ωB97X-D3(BJ) predicts that the transition state of the gas-phase ligand exchange NbH3Cp2 + SiH3N(CH3)2 → NbH2(N(CH3)2)Cp2 + SiH4 (singlet path) has an imag. freq. (abs. value) of 284 cm⁻¹, a r(Nb–Si) for the extra bond linking the two reactants of 3.15 Å, a bond order (Mayer) of the additional Nb···Si bonding interaction between the reactants of 0.17 and a net Hirshfeld charge on the first reactant moiety of 0.34 e.
ωB97X-D3(BJ) gives gaseous Si2HCl5 (name: pentachlorodisilane) a r(Si–Cl) of 2.038 Å, a r(Si–H) of 1.473 Å and a separation between the silicon atoms of 2.313 Å.
r2SCAN ΔSCF on r2SCAN+rVV10 geometries gives a surface Rh atom (bonded to H and 9 Rh; level with the adsorbate-free surface's top heavy atom; one of 2 alike) beside reacted BuSH (split into C4H9S (on Rh) and H (on Rh)) on clean (111) surface of rhodium (coverage 1.01 per nm²) (remark: its lab check passed, but had no case like this; other products may be lower) an E<sub>B</sub>(Rh 3d5/2) (E<sub>F</sub> = 0, calibrated to one experimental line) of 306.80 eV, a Rh 3d5/2 CLS relative to the substrate component of -0.42 eV, an initial-state contribution to the Rh 3d5/2 core-level shift relative to the substrate peak of -0.48 eV and a final-state (screening) contribution to the Rh 3d5/2 binding energy shift from the substrate line of 0.06 eV.
optB88-vdW//rev-vdW-DF2 gives the H-transfer step from adsorbed CH<sub>3</sub>C(CH<sub>3</sub>)NC(CH<sub>3</sub>)NC(CH<sub>2</sub>)CH<sub>2</sub> to the Cu(111) surface, CH<sub>3</sub>C(CH<sub>3</sub>)NC(CH<sub>3</sub>)NC(CH<sub>2</sub>)CH<sub>2</sub>* → CH<sub>3</sub>C(CH<sub>2</sub>)NC(CH<sub>3</sub>)NC(CH<sub>2</sub>)CH<sub>2</sub>* + H* (remark: not checked against measurements) a ΔE<sub>rxn</sub> (species adsorbed separately) of 0.14 eV.
B3LYP-D4/C-PCM gives the first transition state in the aqueous cleavage of the Si-O bond of SiF3-OAs(OH)2 (a cluster model of arsenic-doped oxide) by HF with H3O⁺ (3 further explicit waters, etchant at 1 mol/L, its parts already together, associative path; at this point: Si-F forms and H transfer) a silicon–oxygen separation along the bond to the leaving group of 1.596 Å, an unsigned wavenumber of the imaginary mode of 96 cm⁻¹, a Si···F distance for the bond being formed of 2.391 Å and an angle of the bond being formed to the leaving-group bond of 80 °.
r2SCAN meta-GGA gives an O atom (bonded to 2 In and 1 Ga; 3.94 Å from the defect) at interstitial H (charge +1; as a hydroxyl; nearest metals In at 2.6 Å, Zn at 2.7 Å, In at 2.7 Å, Ga at 2.7 Å and In at 2.8 Å) in amorphous oxide with a metal composition of In:Ga:Zn = 3:1:1 (remark: such values missed their lab check; a learned potential made the glass) a C_Q(¹⁷O) of 5.29 MHz and a quadrupolar asymmetry of 0.58.
ωB97M-V//ωB97X-D3(BJ) gives the gas-phase dissociative electron attachment e⁻ + SiF2Br2 → SiFBr2⁻ + F (remark: not checked against measurements) a thermochemical threshold at 0 K of 3.56 eV.
B2GP-PLYP-D3(BJ)//ωB97X-D3(BJ) gives the gas-phase DEA reaction TiCl<sub>4</sub>(PH<sub>3</sub>) + e⁻ → TiCl<sub>3</sub>(PH<sub>3</sub>) + Cl⁻ (remark: not checked against measurements) a thermochemical threshold at 0 K of -0.03 eV.
transition-state theory with Eckart tunneling on r2SCAN-D4//ωB97X-D3(BJ) predicts that the gas-phase oxidative addition Pt(CH3)2(CO)2 + H2 → PtH2(CH3)2(CO)2 (remark: the same calculation in ωB97M-V missed its lab check on rates; may be far slower at low pressure) has a common logarithm of the high-pressure limiting rate coefficient in cm³ molecule⁻¹ s⁻¹ at 100 °C of -27.6, a common logarithm of the high-pressure limiting rate coefficient in cm³ molecule⁻¹ s⁻¹ at 200 °C of -24.4, a common logarithm of the high-pressure limiting rate coefficient in cm³ molecule⁻¹ s⁻¹ at 300 °C of -22.2 and a common logarithm of the high-pressure limiting rate coefficient in cm³ molecule⁻¹ s⁻¹ at 400 °C of -20.7.
r2SCAN + harmonic transition-state theory gives Br migration by the interstitial mechanism in NiAl (Pm-3m) (remark: not checked against measurements; the small cell strains the interstitial, raising its energy; the small cell strains the saddle, raising its energy; most of the impurity would be trapped at vacancies, so a measured diffusivity would be lower) a log10 of the diffusion coefficient in m²/s at 100 °C of -12.2, a log10 of the diffusion coefficient in m²/s at 400 °C of -9.9, a log10 of the diffusion coefficient in m²/s at 800 °C of -8.9, an Arrhenius activation energy E<sub>a</sub> of diffusion at 400 °C of 0.37 eV and a log10 of the diffusion pre-exponential factor D<sub>0</sub> (m²/s) at 400 °C of -7.2.
HSE06 on r2SCAN+rVV10 geometries gives a 4-layer stack of WSe2 in AbA BcB CaC BcB stacking (sites lettered from the bottom, anions in capitals) (remark: not checked against measurements) a Γ-point valence band edge referenced to the upper vacuum level of -5.245 eV, a layer 1 contribution to the VBM (layers counted from the bottom) of 6 %, a layer 2 contribution to the VBM (layers counted from the bottom) of 35 %, a layer 3 contribution to the VBM (layers counted from the bottom) of 47 %, a layer 4 contribution to the VBM (layers counted from the bottom) of 12 % and a CBM energy at 0.53 of the distance from Γ to K, referenced to the top-surface vacuum level of -3.558 eV.
ωB97M-V//ωB97X-D3(BJ) gives the gas-phase dissociation Hf(OMe)4(PH3)⁻ → Hf(OMe)4⁻ + PH3 (remark: not checked against measurements; the ion is at best metastable) a dissociation energy at 0 K of 0.33 eV.
HSE06 on r2SCAN geometries gives an In atom (bonded to 6 O; 3.76 Å from the defect) at interstitial H (charge -1; as H on metal; nearest metals Zn at 1.7 Å, In at 2.0 Å, In at 3.0 Å, Zn at 3.1 Å and In at 3.5 Å) in amorphous oxide with a metal composition of In:Ga:Zn = 5:1:3 (remark: such values missed their lab check, which had only other elements; a learned potential made the glass; usually not the lowest form at this charge) an indium-115 quadrupolar coupling C_Q of 227 MHz.
binary-encounter-Bethe (BEB) theory on Hartree-Fock orbitals with an ωB97M-V threshold gives gaseous ZnCl(NMe2) (name: chloro(dimethylamido)zinc) (remark: not checked against measurements) a peak electron-impact TICS of 13.5 Å² and a position of the maximum in the electron ionisation cross-section of 78 eV.
transition-state theory on rev-vdW-DF2//r2SCAN+rVV10 gives bis(ethylbenzene)molybdenum adsorbed on bare tungsten(110) (1.13 nm² cell) (remark: this method missed its lab check on desorption; a lower, reacted state exists; a structure isn't fully relaxed; crowded by its periodic images; the adsorbed molecule has a nearly broken bond) an activation energy of non-dissociative desorption at 250 °C (Arrhenius) of 4.15 eV, a log10[k<sub>des</sub>,mol (s⁻¹)] at 150 °C of -31.5, a log10[k<sub>des</sub>,mol (s⁻¹)] at 250 °C of -22.0, a log10[k<sub>des</sub>,mol (s⁻¹)] at 350 °C of -15.6 and a log10[k<sub>des</sub>,mol (s⁻¹)] at 450 °C of -11.0.
DFT (PBEsol) gives HfNiP (Pnma) (r2SCAN structure, axes b < a < c) a v<sub>F</sub> (Fermi-surface average) of 2.93 ×10⁵ m/s.
PBE0-D3(BJ) on r2SCAN+rVV10 geometries predicts that the reaction Si-N + H2O → Si-OH + H-N of one molecule with one Si-N bond in Si<sub>4</sub>O<sub>5</sub>N<sub>2</sub> (amorphous) (at one 1.84 Å bond picked for a low transition state and for a low product, with the attacked Si bonded to 3 O and 1 N, and the leaving N to 3 Si at angles of 110° and 142° to the bond) (remark: barely checked against measurements; a learned potential made the glass; probably about 0.2 eV too low, to judge by coupled cluster on molecules) has an energy of the transition state with respect to the separated reactants (free molecule and glass) of 0.09 eV and an E<sub>TS</sub> − E(lowest state of the molecule beside the bond) of 0.29 eV.
detailed balance with unit sticking on optB88-vdW//rev-vdW-DF2 predicts that SiH<sub>3</sub>OC(CH<sub>3</sub>)(CHC(CH<sub>3</sub>)(O))* on mixed Ni/Si-terminated NiSi(111) (remark: the same calculation in rev-vdW-DF2 missed its lab check on binding energies; a lower, chelated state may have been missed) has a log10 of the desorption rate constant in s⁻¹ at 200 °C of -4.3, a log10 of the desorption rate constant in s⁻¹ at 300 °C of -0.3 and a log10 of the desorption rate constant in s⁻¹ at 400 °C of 2.6.
r2SCAN+rVV10 predicts that wurtzite-type AlN with zinc substituted on 4.17% and titanium on 4.17% of the cation sites (stress-free, one quasi-random Al44Zn2Ti2N48 cell) has an effective coordination number around Al of 4.0, a mean bond length at Al sites of 1.890 Å, an effective coordination number around Zn of 4.0, a mean bond length at Zn sites of 2.022 Å, an effective coordination number around Ti of 4.0 and a mean bond length at Ti sites of 1.919 Å.
B2GP-PLYP-D3(BJ)//ωB97X-D3(BJ) gives the formation of the Ru(PF<sub>3</sub>)<sub>2</sub>⁺/PF<sub>3</sub>⁻ ion pair in electron collisions with free Ru(PF<sub>3</sub>)<sub>3</sub> molecules (remark: not checked against measurements; a ground state's spin is unsure) a thermochemical threshold at 0 K of 9.60 eV.
r2SCAN+rVV10 predicts that wurtzite-type Al<sub>0.67</sub>Sc<sub>0.33</sub>N doped with titanium on 2.08% of the cation sites and carbon on 2.08% of the anion sites (stress-free, one quasi-random Al31Sc16TiCN47 cell) has a mean Born effective charge of aluminum at right angles to the c axis of 2.66 e, an average cc component of the Born effective charge tensor of Al of 2.79 e, a mean Born effective charge of scandium at right angles to the c axis of 3.00 e, an average cc component of the Born effective charge tensor of Sc of 3.26 e, a mean Born effective charge of titanium at right angles to the c axis of 3.15 e and an average cc component of the Born effective charge tensor of Ti of 2.88 e.
r2SCAN on HSE06 geometries gives Hf-site Ti in monoclinic HfZrO<sub>4</sub> (Pc) (polar orthorhombic phase, Hf and Zr in alternate (001) planes, charge -2, spin 1, about C1 symmetry, nucleus: Hf with 7 O at 2.06 to 2.23 Å, 3.46 Å from the atom with the most spin) a ∫(ρ↑ − ρ↓) dV over the atom's Voronoi cell of 0.011 electrons.
HSE06 hybrid DFT gives a P vacancy in zincblende GaP (charge 0, spin 1/2, about Cs symmetry, nucleus: Ga with 3 P at 2.39 to 2.49 Å, 3.59 Å from the atom with the most spin) (remark: this charge is never the stable one) a ∫(ρ↑ − ρ↓) dV over the atom's Voronoi cell of 0.067 electrons, a s-orbital spin population in the atom's PAW sphere of 0.018 electrons, a spin-up minus spin-down p occupation in the atom's PAW sphere of 0.023 electrons and a N<sub>d</sub>↑ − N<sub>d</sub>↓ in the atom's PAW sphere of 0.009 electrons.
PBE0-D3(BJ)/SMD//B3LYP-D4 gives Al–N bond cleavage in Al(OH)<sub>2</sub>(H<sub>2</sub>O)-NHAl(OH)<sub>2</sub>(H<sub>2</sub>O) (a cluster model of AlN) by HF<sub>2</sub>⁻ in aqueous solution (3 further explicit waters, etchant at 1 mol/L, a path on which the metal first binds the new group) (remark: this method missed its lab check; the change with temperature is unreliable; the metal has fewer neighbors than in many solids, so may react far more easily than its film; the metal may hold too few waters; ωB97M-V's barriers on metals are below measured ones; forms with a further bridge, which can be much lower, were left out) a log10 k (Eyring, per bond, k in s⁻¹, 80 °C, 1 M etchant) of 6.2.